Calculated properties

## isolated Ag atom adsorbed at the B-type ledge of Ti(0001) (triangular microfacet geometry)
PBEsol results
energy at the step's foot relative to the terrace: -0.226 eV

## a single Cu adatom at a close-packed step of Pd(100)
PBEsol results
energy at the step's foot relative to the terrace: -0.329 eV

## single Ru adatom at an A step (square microfacet) of Ru(0001) whose edge carries Si in every third site
PBEsol results
remark: functionals disagree on its spin; the added element's arrangement is assumed
energy at the step's foot relative to the terrace: -1.225 eV

## isolated Hf atom adsorbed at the B-type ledge of Ir(111) (triangular microfacet geometry)
r²SCAN+rVV10 results
remark: the program warned about an electronic state
energy at the step's foot relative to the terrace: -1.037 eV